Simulation summary

tetragonal Cs₂OsCl₅Br [I4mm], point defect S_Br, site fraction 1/4 | PBEsol | density of states within about 0.4 eV of the Fermi level 0.454 states/eV per atom | spin polarisation near the Fermi level -59.61 % | net spin moment of the cell 8.8 μB | largest spin moment on one atom 1.257 μB
rhombohedral intermetallic Au₆CuAgSn₆ [R3] | r2SCAN | density of states within about 0.4 eV of the Fermi level 0.337 states/eV per atom | energy of mixing from Au3AgSn3 and Au3CuSn3 in the R-3 structure 0.825 meV/atom